CdZnTe2 [R3m] was studied in r²SCAN+rVV10, where its rms displacement along one axis at 0 K (Cd) equals 0.048 Å, its rms displacement along one axis at 0 K (Zn) equals 0.052 Å and its rms displacement along one axis at 0 K (Te) equals 0.042 Å.

the Ga0.875Al0.125N/Al0.75In0.25N heterojunction, (0001) orientation, at the in-plane lattice constant of GaN was studied in HSE06 with spin–orbit coupling (remark: the electron barrier from the first layer into the second missed its lab check), where its electron barrier from the first layer into the second equals -0.111 eV.

Within DFT (r2SCAN), Rb5Re2N6 [C2/c] is found to have a net magnetic moment of 0.00 μB/atom.

Within HSE06 with spin–orbit coupling, Bi4O4Se3 [Amm2] is found to have a undoped conductivity over relaxation time (a, 300 K) of 2.3e-06 ×10¹⁸ per Ω m s and a undoped conductivity over relaxation time (b, 300 K) of 4.7e-06 ×10¹⁸ per Ω m s.

A neutral Co vacancy in Mn2CoGe [Imm2] (Co-rich) was studied in DFT (r2SCAN), where its formation energy equals 0.61 eV.

Within r²SCAN with spin–orbit coupling, ZrTi2Se4 [C2/m] is found to have a magnetic anisotropy constant of 0.094 MJ/m³ and a magnetic anisotropy energy of 0.044 meV per magnetic atom.

Cs2NbIBr5 [I4mm] was studied in r²SCAN+rVV10, where its mean Bader charge (Cs) equals 0.85 e, its mean Bader charge (Nb) equals 1.93 e, its mean Bader charge (I) equals -0.55 e and its mean Bader charge (Br) equals -0.62 e.

The 197Au Mössbauer spectrum of AuPbSb [P63mc] was studied in r²SCAN+rVV10, where its quadrupole splitting (Au) equals 3.06 mm/s, its field gradient Vzz (Au) equals 28.8 ×10²¹ V/m² and its field gradient's asymmetry (Au) equals 0.00.

A Nb-for-Zr substitution in La4Zr3O12 [P1] (site 1a at 0.72 0.41 0.88, in the growth that favours it most) was studied in r²SCAN with HSE06 band edges, where its formation energy with Fermi level at valence band top (charge +1) equals -3.48 eV, its formation energy with Fermi level at valence band top (charge 0) equals 0.69 eV, its formation energy with Fermi level at valence band top (charge -1) equals 5.35 eV, its formation energy with Fermi level at valence band top (charge -2) equals 10.12 eV and its formation energy with Fermi level at valence band top (charge -3) equals 14.96 eV.

Within DFT (r2SCAN), CsXeF7 [P213] is found to have a rms displacement along one axis at 298 K (Cs) of 0.175 Å, a rms displacement along one axis at 298 K (Xe) of 0.149 Å and a rms displacement along one axis at 298 K (F) of 0.204 Å.

La7Rh4Ir [Cm] was studied in DFT (r2SCAN), where its field gradient Vzz (Ir) equals 3.80 ×10²¹ V/m², its field gradient's asymmetry (Ir) equals 0.56, its quadrupole coupling size (Ir) equals 74.9 MHz and its highest NQR line (Ir) equals 39.4 MHz.

TaPtGa [P63/mmc] was studied in DFT (r2SCAN), where its field gradient Vzz (Pt) equals 10.6 ×10²¹ V/m² and its field gradient's asymmetry (Pt) equals 0.00.